DFT results

Q: What does RPBE-D3(0) on r2SCAN+rVV10 geometries give for a lone NH3 molecule on free-standing monolayer 1H-MoS2 with one Mo and its full shell of six S neighbours removed (chemisorbed) (remark: one such state, which may not be the lowest)?
A: The net spin magnetisation is 2 μB, the largest absolute site moment pointing against the main moment, in its PAW sphere is 0.21 μB and the magnitude of the largest atomic moment in its PAW sphere is 0.61 μB.

Task: estimate the r2SCAN+rVV10 result for GaEt3 adsorbed on bare AlN(10-10) (coverage 1.08 per nm², reacted: split into GaC4H10 (on Al and N) and C2H5 (on Al), 1 Ga-C bond opened) (remark: not checked against measurements; other products may be lower).
Answer: adsorption energy with surface reaction, referenced to the gas-phase molecule (exothermic negative) -3.14 eV

Q: What does LAK on r2SCAN geometries give for an H atom (neighbours Ga at 1.59 Å (which has 3 O), Zn at 1.88 Å (3 O); nearest O at 2.64 and 2.76 Å) at an O vacancy with one H 3.5 Å away (charge 0; as H on metal; the missing O was bonded to 1 In, 1 Ga and 2 Zn; the metals nearest to the vacant site are Zn at 1.6 Å, Ga at 2.1 Å, Zn at 2.2 Å, Zn at 2.2 Å and Zn at 3.6 Å) in amorphous InGaZnO4 (remark: a learned potential made the glass; this form is never the stable one in HSE06)?
A: The s contribution to the local spin moment in the PAW sphere is 0.001 electrons.

Q: What does r2SCAN+rVV10 give for antipolar orthorhombic (Pbca) Hf0.5Zr0.5O2 with Mg on 6.25% of the cation sites and compensating vacancies on 3.12% of the O sites (clamped to the polar phase's (001) plane at +2% biaxial strain, in its own lowest orientation, one quasi-random Hf15Zr15Mg2O62 cell) (remark: not checked against measurements)?
A: The computed Eg (counting any defect levels) is 4.0 eV.

Task: estimate the LAK on r2SCAN geometries result for a Zn atom (bonded to 4 O; 3.89 Å from the defect) at an O vacancy (charge +2; the missing O was bonded to 1 Ga and 2 Zn; nearest metals Zn at 2.3 Å, Zn at 2.6 Å, Ga at 2.9 Å, Zn at 3.1 Å and Zn at 3.1 Å) in amorphous gallium-zinc oxide (1:2 Ga:Zn) (remark: such values missed their lab check; a learned potential made the glass).
Answer: nuclear quadrupole coupling constant C_Q of ⁶⁷Zn -24.5 MHz

Q: What does RPBE//r2SCAN+rVV10 give for the etch step *TaBr + *Br → TaBr2(g) (the Ta is an adatom, and takes Br from the terrace) on Ta(110) with a terrace Br coverage of 0.8 nm⁻² (1.23 nm² surface cell) (remark: not checked against measurements; its electronic state is in doubt)?
A: The E_rxn to the adsorbed product state is 0.28 eV.

Q: What does r2SCAN with HSE06 band edges give for a Pt atom occupying a Be lattice site in bromellite (BeO) (remark: a further charge may be stable)?
A: The lower limit of the stable charge states is -4 e.

Q: What does HSE06 give for Hf on La's site next to a vacancy of O in hexagonal La2O3 [P-3m1] (in its lowest form at each charge) (remark: not checked against measurements)?
A: The formation energy shift per percent of tensile biaxial (001) strain, q = +3, at EF = EV is 155 meV/%, the dE_f/dε for uniaxial stress ∥ [100] (ε > 0 in tension, q = +3, EF = E_VBM, min. over orientations) is 24 meV/% and the maximum strain derivative of the defect formation energy over orientations, uniaxial tension along [100], charge state +3, Fermi level at the VBM is 30 meV/%.

Q: What does r2SCAN molecular dynamics give for a primary knock-on nitrogen atom in Si3N4 (β-Si3N4, site on a 3-fold axis, CN = 3 (Si), 182 atoms, T = 0 K, recoil along the Miller–Bravais direction [-0.96 1 -0.04 0.97], 15° from the closest bond vector, passing 0.5 Å from the Si atom 1.7 Å along the path, one MD run at E_PKA = 42.8 eV)?
A: The final number of nitrogen vacancies (V_N) is 1, the final number of silicon vacancies (V_Si) is 0.00, the total number of atoms left in interstitial, off-lattice or antisite positions is 1, the number of same-species replacements is 0.00 and the distance between the initial and final positions of the primary knock-on atom (PKA) is 2.1 Å.

Q: What does RPBE-D3(0) on r2SCAN+rVV10 geometries give for one Cl atom on free-standing graphene with a divacancy whose 4 rim atoms are replaced by N (remark: barely checked against measurements; a lower site may be missing)?
A: The E_ads at the preferred site (vs. isolated atom, > 0 if bound) is 0.81 eV, the deepest-site energy referenced to half the gas-phase Cl2 energy, negative if favorable is 0.49 eV and the energy of the deepest site relative to adsorption on the pristine sheet is 0.18 eV.

Task: estimate the rev-vdW-DF2 result for an isolated C adatom on the bare RuAl(110) surface.
Answer: shortest distance to an Ru atom at the transition state of the lowest-barrier hop 1.76 Å, perpendicular height at the transition state for the most favourable hop, referenced to the clean surface's highest atom 1.30 Å, Bader charge at the transition state of the lowest-barrier hop -0.99 e and magnitude of the adatom's Hirshfeld spin moment at the transition state of the lowest-barrier hop 0.00 μB

Q: What does PBEsol on HSE06 geometries give for C on B's site next to Si on B's site in BN [F-43m] (charge +1, spin 1/2, about Cs symmetry, nucleus: Si with 4 N at 1.63 to 1.69 Å, part of the defect, 2.84 Å from the atom with the most spin) (remark: this charge is never the stable one; the isotropic part lacks core polarization)?
A: The ²⁹Si Fermi contact term is 4.81 MHz and the axial spin-dipolar term b of the ²⁹Si A-tensor (A∥ = a_iso + 2b) is 0.70 MHz.

Task: estimate the r2SCAN ΔSCF on r2SCAN+rVV10 geometries result for an N atom (bonded to 2 H and N; accepting an H bond from N, donating an H bond to O) of intact adsorbed N2H4 on aminated m-HfO2(001) with 3.8 bridging NH2/nm² and 3.8 bridging OH/nm² (surface coverage 0.95 nm⁻²) (remark: not checked against measurements; the surface is metastable, as it has a lower form).
Answer: N 1s BE shift (reference: N attached to N and 2 H in N2H4 vapor) -0.95 eV, N 1s BE shift due to initial-state effects (ref. N bound to 2 H and N in N2H4 vapour) 0.65 eV and relaxation contribution to the N 1s chemical shift, referenced to nitrogen bonded to 2 H and one N in the free N2H4 molecule -1.60 eV

Task: estimate the RPBE//rev-vdW-DF2 result for the elementary step SiHI3* + * → SiHI2* + I* on Mo5Si3(110) with Si termination (remark: it probably has a faster way to split; DFT didn't follow the whole path).
Answer: TS energy vs. gas-phase reactant 0.59 eV

Task: estimate the optB88-vdW//rev-vdW-DF2 result for the reaction SiH3Cl* → SiH2Cl* + H* on Si-terminated C54-TiSi2(111) precovered with 3.9 (Cp) per nm² (surface cell area 1.82 nm²) (remark: the same calculation in rev-vdW-DF2 missed its lab check on clean surfaces' barriers; the layer has a lower arrangement that the search missed; the barrier may be too high, as the path starts above the reactants' lowest state; the path may rise further; only an estimate, as no saddle converged).
Answer: activation energy from the adsorbed reactant 1.07 eV and TS energy vs. gas-phase reactant 0.56 eV

Task: estimate the PBEsol on r2SCAN+rVV10 geometries result for a free-standing (101) film of 8 cation layers cut from monoclinic (P21/c) ZrO2 (with 3 H2O taken up on each face per 42 Å² cell) (remark: not checked against measurements).
Answer: total energy referenced to the bulk monoclinic (P21/c) crystal and isolated H2O molecules at T = 0 K -11.8 meV per cation

Task: estimate the r2SCAN+rVV10 result for the band of the Si-H stretch of SiH bonded to three Si (4 modes per cell) at the reacting site before the step Si-H* + Hf(OMe)4 → Si-Hf(OMe)3* + MeOH on H-passivated Si(100)-2×1 surface made up of H–Si–Si–H dimers (cell area 1.2 nm²).
Answer: intensity-weighted centroid of the harmonic frequencies 2157 cm-1, Morse-estimated fundamental ν01 2076 cm-1 and harmonic band position after H → D exchange 1551 cm-1

Q: What does rev-vdW-DF2//r2SCAN+rVV10 give for the reaction 1/2 S2(g) → S(surface) on hexagonal 4H-SiC(11-20), initially bare, with S adsorbed at 0.9 per nm² (1.07 nm² surface cell) (remark: r2SCAN+rVV10 missed its lab check on metals)?
A: The mean differential reaction energy over the range from zero to this coverage is -2.19 eV.

Q: What does HSE06 ΔSCF on r2SCAN+rVV10 geometries give for a surface Zn atom (bonded to 3 O, and to Cl of the adsorbate; 1.6 Å below the adsorbate-free surface's top heavy atom) beside reacted MoO2Cl2 (split into ClHMoO3 (with OH from the slab, with no bond to the surface) and Cl (on Zn)) on hydroxylated wurtzite ZnO(10-10), with 3.0 terminal OH, 3.0 bridging OH and 3.0 H2O per nm² (coverage 0.75 per nm²) (remark: its lab check passed, but had no case like this; its calibration, in a metal, may not carry over; other products may be lower)?
A: The BE(Zn 2p3/2) relative to E_vac of the surface prior to adsorption (single-line experimental calibration) is 1026.44 eV.

Q: What does ωB97M-V//ωB97X-D3(BJ) give for gaseous Sb(NHMe)3 (name: tris(methylamido)antimony) (remark: not checked against measurements; the ion is at best metastable)?
A: The adiabatic electron affinity is -0.39 eV and the vertical electron detachment energy of the anion is 0.86 eV.

Task: estimate the HISS result for N_O-H complex near the a-SiO2/a-InGaZnO4 interface (in the amorphous SiO2, 1.3 Å away from interface 1) (remark: one site in one model; not checked against measurements).
Answer: defect passivation energy, H2 molecule reference, mid-gap Fermi level of amorphous InGaZnO4 (negative = energy released) -2.83 eV

Q: What does r2SCAN ΔSCF give for a Mo atom occupying an In lattice site complexed with a C atom occupying an O lattice site in bixbyite In2O3 (charge +3, on the In site with 6 O at 2.18 Å, atom: Mo with 1 C at 1.82 Å and 5 O at 2.02 to 2.13 Å, part of the defect) (remark: such values missed their lab check, which had only other elements)?
A: The Mo 3d initial-state CLS vs. Mo_In (q = +3) is -2.32 eV.

Task: estimate the r2SCAN result for 4H-SiC (P63mc) doped with beryllium to 1.3×10²¹ cm⁻³ (2.78% of the carbon sites) (periodic array of neutral dopants, site beside 4 Si (quasi-cubic), at the undoped r2SCAN lattice, a competing form, moved to the site beside 4 Si (hexagonal), site symmetry 3m) (remark: not checked against measurements).
Answer: ΔE relative to the most stable form with 3m site symmetry 0.02 eV, interatomic distance from Be averaged over its first nearest neighbors (1NN) 2.039 Å, minimum nearest-neighbour distance of Be 1.988 Å, maximum nearest-neighbor (NN) distance d_max of Be 2.056 Å, off-centre displacement of beryllium 0.07 Å and supercell magnetic moment per dopant atom 2 μB

Task: estimate the r2SCAN-D4//ωB97X-D3(BJ) result for the gas-phase dissociative ionization e⁻ + WF6(thf) → WF6 + THF⁺ + 2 e⁻ (thf: tetrahydrofuran) (remark: not checked against measurements).
Answer: thermochemical threshold at 0 K 9.16 eV